interstitial hydrogen near the SiO₂-on-Si₀.₇₅Ge₀.₂₅(110) interface, Si₀.₇₅Ge₀.₂₅ strained to Si, 0.6 Å into the Si0.75Ge0.25 from interface 2, bonded to 1 O at charge +1, bonded to 1 Si at charge -1 by TASK (remark: one site in one model; shallow levels aren't counted; its depth differs with its charge) -> preferred charge state in the p-type limit (Fermi level at the Si₀.₇₅Ge₀.₂₅ VBM) 1 e, stable charge state for the Fermi level at the Si₀.₇₅Ge₀.₂₅ conduction band minimum -1 e
Ge vacancy near the interface of pseudomorphic Si₀.₇₅Ge₀.₂₅ on Si(001), 4.9 Å into the Si0.75Ge0.25 from interface 1, at a site bonded to 1 Ge + 3 Si by HISS (remark: one site in one model; shallow levels aren't counted) -> preferred charge state in the p-type limit (Fermi level at the Si₀.₇₅Ge₀.₂₅ VBM) 1 e, stable charge state for the Fermi level at the Si₀.₇₅Ge₀.₂₅ conduction band minimum -2 e
a Si dangling bond (backed by two Ge and one Si) with Al in place of the Si near the interface of HfO2/SiO2 on Si0.75Ge0.25(001) strained to Si, 0.6 Å into the Si0.75Ge0.25 from interface 4, the lower (001) face of Si0.75Ge0.25 against SiO2 by HISS (remark: one site in one model; shallow levels aren't counted; the defect moves or rebonds away from this site) -> preferred charge state in the p-type limit (Fermi level at the Si₀.₇₅Ge₀.₂₅ VBM) 0.00 e, stable charge state for the Fermi level at the Si₀.₇₅Ge₀.₂₅ conduction band minimum -2 e